Computed values

formula; space group; method; enthalpy of formation [eV per atom]
Ba4B2ON4; No. 64; r2SCAN meta-GGA; -1.50